DFT results

bare Ru(0001), inhibitor layer of trimethylamine (bound by NMe3 → C3H8N* + ½ H2), 1.57 nm² cell, 0.6 molecules per nm²; r²SCAN+rVV10; average C-Ru bond length to the surface: 2.28 Å; average N-Ru bond length to the surface: 2.18 Å; mean Bader charge of the largest adsorbed fragment of a molecule: -0.20 e; μ$_{cell}$(inhibited) − μ$_{cell}$(uninhibited), positive for the positive end outward: 0.66 e Å